Calculated properties

formula	symmetry	method	result
FeMg<sub>11</sub>GdSi<sub>11</sub>O<sub>36</sub>	Pm	r2SCAN meta-GGA	incompressibility 213 GPa
InTiB	P-6m2	DFT (PBEsol)	G 63 GPa; E 163 GPa
Mo<sub>7</sub>TiN<sub>12</sub>	Cm	DFT (PBEsol)	ρ<sub>calc</sub> 6.85 g/cm^3; ΔE vs. competing phases 94 meV atom⁻¹; total DOS at the Fermi energy 0.20 per eV per atom
Bi<sub>3</sub>AuMn	P2<sub>1</sub>/m	r2SCAN meta-GGA	mean atomic volume 27.3 Å³ per atom